crystal & system & functional & remark & change in E$_{ads}$ with respect to the pristine surface (positive = less strongly bound) [eV] \\
\hline
C$_2$H$_5$ adsorbed on ethylbenzene-precovered Ru(0001) (1.3 PhEt/nm²) & 1.59 nm² cell, PhEt: ethylbenzene & rev-vdW-DF2 & this method missed its lab check on clean surfaces; the clean surface's cell may differ in width & 0.20 \\